According to r2SCAN, Au2CuAlTe4 (Aem2) (at 1.5 GPa) has a longest distance from Cu to its first shell of neighbours of 2.537 Å and a change in volume of -2.389 %. At the r2SCAN level, triclinic copper tungstate (+1% uniaxial strain along [001]) shows a longest distance from Cu to its first shell of neighbours of 2.002 Å and a mean transverse strain of -0.198 %. At the r2SCAN level, Ni₃AgCuGa₃ (No. 25) shows a longest distance from Cu to its first shell of neighbours of 2.735 Å. At the r2SCAN level, Cu₃Ag₂Sn (No. 38) (+2.4% uniaxial strain along [100]) shows a longest distance from Cu to its first shell of neighbours of 2.975 Å and a mean transverse strain of -1.026 %. At the HSE06 level, Ba₂La₂Cu₂Se₃S₃ (No. 6) (+1.5% biaxial strain in the (001) plane) shows a longest distance from Cu to its first shell of neighbours of 2.887 Å and a strain normal to the (001) plane of -0.982 %. At the r2SCAN level, Sr₂CuF₆ (No. 64) (+0.5% uniaxial strain along [100]) shows a longest distance from Cu to its first shell of neighbours of 1.894 Å and a mean transverse strain of -0.173 %. At the PBEsol level, Mn₃CuAl₄ (No. 47) (+2.4% biaxial strain in the (001) plane) shows a longest distance from Cu to its first shell of neighbours of 2.974 Å and a strain normal to the (001) plane of -1.339 %. At the r2SCAN level, CuAg₅ (No. 65) (-1.5% biaxial strain in the (001) plane) shows a longest distance from Cu to its first shell of neighbours of 2.867 Å and a strain normal to the (001) plane of 2.180 %. At the r2SCAN level, Cu₂CoI₄ (No. 42) (+2.25% biaxial strain in the (001) plane) shows a longest distance from Cu to its first shell of neighbours of 2.623 Å and a strain normal to the (001) plane of -2.599 %. According to r2SCAN, Hf₆Co₄Cu₅Au (No. 38) (at 8 GPa) has a longest distance from Cu to its first shell of neighbours of 3.131 Å and a change in volume of -4.653 %. According to PBEsol, Ru₃CoCu₆Al₂ (No. 8) (+4.5% uniaxial strain along [010]) has a longest distance from Cu to its first shell of neighbours of 2.985 Å and a mean transverse strain of -1.740 %. At the r2SCAN level, Ba2CuO3 (Immm) shows a longest distance from Cu to its first shell of neighbours of 2.059 Å. According to r2SCAN, In₂Cu₂Hf₂Se₅S (No. 6) (+3% uniaxial strain along [100]) has a longest distance from Cu to its first shell of neighbours of 2.656 Å and a mean transverse strain of -0.757 %. At the r2SCAN level, Ni3AuCu2Sn2 (Amm2) (+2% uniaxial strain along [001]) shows a longest distance from Cu to its first shell of neighbours of 3.088 Å and a mean transverse strain of -0.684 %. At the r2SCAN level, Au₃Cu (No. 59) (-1.6% biaxial strain in the (001) plane) shows a longest distance from Cu to its first shell of neighbours of 2.871 Å and a strain normal to the (001) plane of 2.216 %. According to r2SCAN, Sc₂CuAgO₄ (No. 12) (at 1.5 GPa) has a longest distance from Cu to its first shell of neighbours of 1.858 Å and a change in volume of -1.076 %. According to r2SCAN, Ti₂W₁₀Al₃Cu (No. 42) (+1.5% biaxial strain in the (001) plane) has a longest distance from Cu to its first shell of neighbours of 2.812 Å and a strain normal to the (001) plane of -0.896 %. At the HSE06 level, Cu₂TiSe₂Te (No. 44) (-1.5% biaxial strain in the (001) plane) shows a longest distance from Cu to its first shell of neighbours of 2.645 Å and a strain normal to the (001) plane of 1.960 %. According to r2SCAN, Ir₃AgCu₄ (No. 8) (-0.5% biaxial strain in the (001) plane) has a longest distance from Cu to its first shell of neighbours of 2.762 Å and a strain normal to the (001) plane of 0.565 %. According to r2SCAN, Fr₃RbCu₄ (No. 47) (+0.5% biaxial strain in the (001) plane) has a longest distance from Cu to its first shell of neighbours of 4.415 Å.